Computed values

As measured, Sb2Se3 (Pnma) has an electron mass of 2.2 m_e. According to r²SCAN+rVV10, Sb2Se3 (P21/m) has an electron band mass of 0.21 m_0.

According to DFT (r2SCAN), Y2Ir2ZnAl (Ibam, No. 72) has a number of electrons in occupied 4d states per Y atom of 2.0, an Y 4d-band center vs. E_F (occupied states) of -2.46 eV, a number of electrons in occupied 5d states per Ir atom of 8.3, an Ir 5d-band center vs. E_F (occupied states) of -2.68 eV, a number of electrons in occupied 3d states per Zn atom of 9.9 and a Zn 3d-band center vs. E_F (occupied states) of -7.40 eV.

At the DFT (r2SCAN) level, BaSrZrNbO6 (F-43m) shows a bulk elastic modulus of 175 GPa.

At the DFT (r2SCAN) level, Y6CSe5 (C2/m, No. 12) shows an interband imaginary permittivity ε″ at 3 eV of 4.2 and an interband imaginary permittivity ε″ at 5 eV of 8.2.

According to DFT (r2SCAN), Ti2ZnB2 (Cmmm, No. 65) has a volume of 11.1 Å³/atom.

At the DFT (r2SCAN) level, La2ScPt4Si3 (P-4m2) shows a formation energy from the elements of -1.19 eV atom⁻¹.

At the DFT (r2SCAN) level, CaNiAl5 (P4/mmm, No. 123) shows an interband imaginary permittivity ε″ at 0.5 eV of 24, an interband imaginary permittivity ε″ at 0.75 eV of 28, an interband imaginary permittivity ε″ at 1 eV of 22, an interband imaginary permittivity ε″ at 1.25 eV of 23, an interband imaginary permittivity ε″ at 1.5 eV of 30 and an interband imaginary permittivity ε″ at 2 eV of 26.

According to DFT (r2SCAN), Rb2KInF6 (Fm-3m, No. 225) has an average QTAIM atomic volume of Rb of 28.4 Å^3, an average QTAIM atomic volume of K of 17.4 Å^3, an average QTAIM atomic volume of In of 10.9 Å^3 and an average QTAIM atomic volume of F of 17.4 Å^3.